First-principles data

Formula, Space group, Case, Method, Energy relative to the unstrained cell [meV/atom], "Mean in-plane stress, positive in tension [GPa]"
tetragonal O6 Sr2 Ti1 Zr1, P4/mcc, +2% (001) biaxial strain, rigid-ion Morse (force field), 9.433, 5.603